First-principles data

We ran DFT-r2SCAN on CaFe2As2 (I4/mmm) and found that its maximum local magnetic moment is 2.80 μ_B, its saturation magnetization is 0.00 T, its absolute DOS spin polarization at EF is 0.00 % and its energy of the lowest non-ferromagnetic order relative to the ferromagnetic state is -140 meV per magnetic atom. In experiments on it, the ordered moment is 0.8 μB (for Fe).